First-principles data

Task: estimate the r2SCAN+rVV10 result for a (001)-oriented surface of Pd2Al (I4/mmm) (14.8 Å thin film) (remark: doubtful).
Answer: DOS near EF (about ±0.2 eV) 0.343 states/eV per atom

Q: What does r2SCAN+rVV10 give for a (11-20)-oriented surface of HfAuIn (P-6m2) (9.3 Å thin film) (remark: doubtful)?
A: The DOS near EF (about ±0.2 eV) is 0.630 states/eV per atom.

Q: What does vdW-DF2 give for a (110)-oriented surface of AgCu9 (P4/mmm) (7.3 Å thin film)?
A: The DOS near EF (about ±0.2 eV) is 0.309 states/eV per atom.

Q: What does DFT-PBEsol give for a (100) surface slab of LaSnO (thickness t ≈ 10 Å (ordered-cell indices)) (remark: doubtful)?
A: The DOS near EF (about ±0.2 eV) is 0.239 states/eV per atom.